Simulation summary

According to CCSD(T)//PBE0-D3(BJ), the gas-phase reaction GeCl3(NMe2) → GeHCl3 + MeN=CH2 (remark: not checked against measurements) has an enthalpy of activation, ΔH‡, at T = 298 K for one step of 313.3 kJ mol⁻¹.

According to PBE0-D3(BJ)//ωB97X-D3(BJ), the gas-phase protolysis Ir(C2H4)2Cp + N2H4 → Ir(NH2NH)(C2H4)2 + CpH (remark: the same calculation in ωB97M-V missed its lab check on activation energies; the saddle lies below the separated products) has an enthalpic barrier at 298 K from infinitely separated reactants along the singlet reaction path of 130.0 kJ mol⁻¹.

At the PBE0-D3(BJ)//ωB97X-D3(BJ) level, the formation of RuCl(CO)3 and HCl from RuCl2(CO)3 and a free H atom via gas-phase abstraction (remark: the same calculation in ωB97M-V missed its lab check on activation energies) shows a doublet TS enthalpy relative to isolated reactants (T = 298 K) of -93.0 kJ mol⁻¹.

At the PW6B95-D3(BJ)//ωB97X-D3(BJ) level, the formation of RuH(OH)(CO)<sub>4</sub> from Ru(CO)<sub>4</sub> and H<sub>2</sub>O by gas-phase oxidative addition (remark: the same calculation in ωB97M-V missed its lab check on activation energies) shows an enthalpic barrier at 298 K from infinitely separated reactants along the singlet reaction path of 92.0 kJ mol⁻¹.

At the ωB97M-V//ωB97X-D3(BJ) level, the gas-phase reaction Al(CH3)3 + B(OH)(OSiH3)2 → Al(OB(OSiH3)2)(CH3)2 + CH4 (second reactant: a molecular model of boron's hydroxyl; surface modeled: silica) (remark: not checked against measurements) shows an enthalpic barrier at 298 K from infinitely separated reactants along the singlet reaction path of -13.1 kJ mol⁻¹.

According to r²SCAN-D4//ωB97X-D3(BJ), the abstraction reaction Ni(dmap)2(g) + H(g) → Ni(CH<sub>3</sub>N(CH<sub>3</sub>)CH<sub>2</sub>CH(CH<sub>2</sub>)O)(dmap)(g) + H<sub>2</sub>(g) (dmap: 1-dimethylamino-2-propoxide) (remark: the same calculation in ωB97M-V missed its lab check on activation energies; spin-contaminated) has a doublet TS enthalpy relative to isolated reactants (T = 298 K) of 6.6 kJ mol⁻¹.

According to ωB97M(2)//PBE0-D3(BJ), the gas-phase reaction Al(C2H5)Br2 → AlHBr2 + C2H4 (remark: the same calculation in ωB97M-V missed its lab check on main-group barriers) has a ΔH‡ at 298 K for one step of 156.7 kJ mol⁻¹.

At the PBE0-D3(BJ)//ωB97X-D3(BJ) level, the gas-phase reaction Si(CH3)3(NHSi(CH3)3) + SiH(NH2)3 → SiH(CH3)3 + Si(CH3)3(NHSi(NH2)3) (second reactant: a molecular model of a hydride on nitride; surface modeled: silicon nitride) (remark: not checked against measurements) shows an enthalpic barrier at 298 K from infinitely separated reactants along the singlet reaction path of 120.9 kJ mol⁻¹.

At the r²SCAN-D4//ωB97X-D3(BJ) level, the gas-phase reaction Hf(CH3)2Cp2 + SiH(OSiH3)3 → Hf(Si(OSiH3)3)(CH3)2Cp + CpH (second reactant: a molecular model of a hydride; surface modeled: silica) (remark: not checked against measurements) shows an enthalpic barrier at 298 K from infinitely separated reactants along the singlet reaction path of 217.0 kJ mol⁻¹.

According to PW6B95-D3(BJ)//ωB97X-D3(BJ), the gas-phase silylation CuI + Si2H6 → Cu(SiH3) + SiH3I (remark: not checked against measurements; the saddle lies below the separated products) has an enthalpic barrier at 298 K from infinitely separated reactants along the singlet reaction path of -8.6 kJ mol⁻¹.

According to PBE0-D3(BJ)//ωB97X-D3(BJ), the gas-phase protolysis Ni(CH2CHCH2)Cp + HCl → NiCpCl + CH3CHCH2 (remark: the same calculation in ωB97M-V missed its lab check on activation energies) has an enthalpy barrier at 298 K with respect to the free reactants on the triplet potential energy surface of 63.3 kJ mol⁻¹.

According to r²SCAN-D4//PBE0-D3(BJ), the gas-phase reaction Si3H8 + H2O → SiH2(SiH3)(OH) + SiH4 (remark: not checked against measurements; the barrier from the reactants' complex may be much higher) has a single-step enthalpy of the transition state relative to separated reactants at 298 K of 147.6 kJ mol⁻¹.

According to PBE0-D3(BJ), the gas-phase reaction SiH2I2 + NH3 → SiHI2(NH2) + H2 (remark: not checked against measurements; the barrier from the reactants' complex may be much higher) has a single-step enthalpy of the transition state relative to separated reactants at 298 K of 128.1 kJ mol⁻¹ and an activation entropy at 298 K and 1 bar for a single step, relative to separated reactants of -142 J/(mol K).

At the ωB97M-V//PBE0-D3(BJ) level, the gas-phase reaction La(OiPr)3 + H2O → La(OH)(OiPr)2 + iPrOH (remark: not checked against measurements; the saddle lies below the separated products; the reactants first form a complex; the barrier from the reactants' complex may be much higher) shows a single-step enthalpy of the transition state relative to separated reactants at 298 K of -65.2 kJ mol⁻¹, a one-step Gibbs free energy barrier at 298 K and 1 bar relative to the separated reactants of -19 kJ mol⁻¹, a one-step Gibbs free energy barrier at 500 K and 1 bar relative to the separated reactants of 14 kJ mol⁻¹ and a one-step Gibbs free energy barrier at 700 K and 1 bar relative to the separated reactants of 46 kJ mol⁻¹.

At the r²SCAN-D4//PBE0-D3(BJ) level, the gas-phase reaction TaF4(NEtMe) → TaF4(NHMe) + C2H4 (remark: not checked against measurements) shows an enthalpy of activation, ΔH‡, at T = 298 K for one step of 271.5 kJ mol⁻¹.

At the PW6B95-D3(BJ)//ωB97X-D3(BJ) level, the reaction of SiH<sub>2</sub>Cl<sub>2</sub> with CH<sub>3</sub>CH(CH<sub>3</sub>)OH to form SiHCl<sub>2</sub>OCH(CH<sub>3</sub>)<sub>2</sub> and H<sub>2</sub> in the gas phase (remark: the same calculation in ωB97M-V missed its lab check on activation energies) shows an enthalpic barrier at 298 K from infinitely separated reactants along the singlet reaction path of 100.2 kJ mol⁻¹.

According to r²SCAN-D4//PBE0-D3(BJ), the gas-phase reaction Sb(NEt2)3 + H2O → Sb(NEt2)2(OH) + HNEt2 (remark: not checked against measurements; the barrier from the reactants' complex may be much higher) has a single-step enthalpy of the transition state relative to separated reactants at 298 K of 2.6 kJ mol⁻¹.

At the PBE0-D3(BJ)//ωB97X-D3(BJ) level, the gas-phase reaction Hf(MeCp)2(CH3)2 + cyclo[OSiH2OSiH2] → Hf(OSiH2OSiH2CH3)(MeCp)2(CH3) (second reactant: a molecular model of a siloxane ring of two Si; surface modeled: silica) (remark: not checked against measurements) shows an enthalpic barrier at 298 K from infinitely separated reactants along the singlet reaction path of 3.6 kJ mol⁻¹.

According to r²SCAN-D4//PBE0-D3(BJ), the gas-phase reaction TeH(NEtMe) → Te + HNEtMe (remark: not checked against measurements; the products need a change of spin) has an enthalpy of activation, ΔH‡, at T = 298 K for one step of 120.6 kJ mol⁻¹.

According to PBE0-D3(BJ)//ωB97X-D3(BJ), the formation of NiH(OH)Cl<sub>2</sub> from NiCl<sub>2</sub> and H<sub>2</sub>O by gas-phase oxidative addition (remark: the same calculation in ωB97M-V missed its lab check on activation energies) has an enthalpy barrier at 298 K with respect to the free reactants on the triplet potential energy surface of 295.4 kJ mol⁻¹.

According to PBE0-D3(BJ)//ωB97X-D3(BJ), the gas-phase oxidative-addition pathway from RuCl2(CO)2 + NH3 to RuH(NH2)Cl2(CO)2 (remark: the same calculation in ωB97M-V missed its lab check on activation energies) has an enthalpic barrier at 298 K from infinitely separated reactants along the singlet reaction path of 81.3 kJ mol⁻¹.

At the ωB97M-V level, the gas-phase reaction SiH3(SiMe3) → SiH2 + SiHMe3 (remark: this method missed its lab check; the saddle lies below the separated products) shows an enthalpy of activation, ΔH‡, at T = 298 K for one step of 155.2 kJ mol⁻¹, a single-step Gibbs free energy barrier at 298 K and 1 bar of 155 kJ mol⁻¹, a single-step Gibbs free energy barrier at 500 K and 1 bar of 155 kJ mol⁻¹, a single-step Gibbs free energy barrier at 700 K and 1 bar of 156 kJ mol⁻¹ and a Δ‡S (one step, 298 K, 1 bar) of 1 J/(mol K).

At the ωB97M(2)//PBE0-D3(BJ) level, the gas-phase reaction LuEt3 → LuHEt2 + C2H4 (remark: not checked against measurements; the saddle lies below the separated products) shows an enthalpy of activation, ΔH‡, at T = 298 K for one step of 76.8 kJ mol⁻¹.

According to PBE0-D3(BJ)//ωB97X-D3(BJ), the reaction of SiHCl<sub>3</sub> with H<sub>2</sub>O<sub>2</sub> to form SiCl<sub>3</sub>OOH and H<sub>2</sub> in the gas phase (remark: the same calculation in ωB97M-V missed its lab check on activation energies) has an enthalpic barrier at 298 K from infinitely separated reactants along the singlet reaction path of 124.9 kJ mol⁻¹.

At the ωB97M-V//ωB97X-D3(BJ) level, the gas-phase oxygen transfer Ir(MeCp) + N2O → IrO(MeCp) + N2 (remark: this method missed its lab check on activation energies; strong spin-orbit coupling is left out) shows an enthalpy barrier at 298 K with respect to the free reactants on the triplet potential energy surface of -129.0 kJ mol⁻¹.

According to ωB97M(2)//PBE0-D3(BJ), the gas-phase reaction Co(Me-amd)3 + H2O → Co(OH)(Me-amd)2 + HMe-amd (Me-amd: N,N'-dimethylacetamidinato) (remark: not checked against measurements; the saddle lies below the separated products; the products need a change of spin; the barrier from the reactants' complex may be much higher) has a single-step enthalpy of the transition state relative to separated reactants at 298 K of 45.7 kJ mol⁻¹.

According to PBE0-D3(BJ), the gas-phase reaction SiBr3CH3 → SiBr2CH2 + HBr (remark: the same calculation in ωB97M-V missed its lab check on main-group barriers; the saddle lies below the separated products) has a ΔH‡ at 298 K for one step of 313.7 kJ mol⁻¹ and a ΔS‡ at 298 K and 1 bar for one step of 22 J/(mol K).

According to ωB97M-V//PBE0-D3(BJ), the gas-phase reaction MoCpEt(CO)3 + H2 → MoCpH(CO)3 + C2H6 (remark: not checked against measurements; oxidative addition wasn't searched) has a single-step enthalpy of the transition state relative to separated reactants at 298 K of 197.7 kJ mol⁻¹, a one-step Gibbs free energy barrier at 298 K and 1 bar relative to the separated reactants of 228 kJ mol⁻¹, a one-step Gibbs free energy barrier at 500 K and 1 bar relative to the separated reactants of 250 kJ mol⁻¹ and a one-step Gibbs free energy barrier at 700 K and 1 bar relative to the separated reactants of 273 kJ mol⁻¹.

According to ωB97M-V//PBE0-D3(BJ), the gas-phase reaction Sn(acac)2 + H2O → Sn(OH)(acac) + Hacac (acac: acetylacetonato) (remark: not checked against measurements; the barrier from the reactants' complex may be much higher) has a single-step enthalpy of the transition state relative to separated reactants at 298 K of 64.0 kJ mol⁻¹, a one-step Gibbs free energy barrier at 298 K and 1 bar relative to the separated reactants of 107 kJ mol⁻¹, a one-step Gibbs free energy barrier at 500 K and 1 bar relative to the separated reactants of 137 kJ mol⁻¹ and a one-step Gibbs free energy barrier at 700 K and 1 bar relative to the separated reactants of 168 kJ mol⁻¹.

According to PBE0-D3(BJ)//ωB97X-D3(BJ), the gas-phase reaction Hf(CH3)2Cp2 + SiH3NHSiH3 → Hf(N(SiH3)2)(CH3)Cp2 + CH4 (second reactant: a molecular model of an imide bridge; surface modeled: silicon nitride) (remark: not checked against measurements) has an enthalpic barrier at 298 K from infinitely separated reactants along the singlet reaction path of 45.0 kJ mol⁻¹.

At the optB88-vdW//PBE0-D3(BJ) level, the gas-phase reaction Rh(EtCp)(cod) → Rh(CH3)(cod) + cyclo[C(CH2)CHCHCHCH] (cod: 1,5-cyclooctadiene) (remark: the same calculation in ωB97M-V missed its lab check on main-group barriers; the saddle lies below the separated products; a bond opens before this saddle, over an unknown barrier) shows a ΔH‡ at 298 K for one step of 241.3 kJ mol⁻¹.

At the PW6B95-D3(BJ)//ωB97X-D3(BJ) level, the gas-phase abstraction Rh(cod)Cp + H → Rh(cyclo[CH2CH2CHCHCH2CHCHCH])Cp + H2 (cod: 1,5-cyclooctadiene) (remark: the same calculation in ωB97M-V missed its lab check on activation energies) shows a doublet TS enthalpy relative to isolated reactants (T = 298 K) of 3.0 kJ mol⁻¹.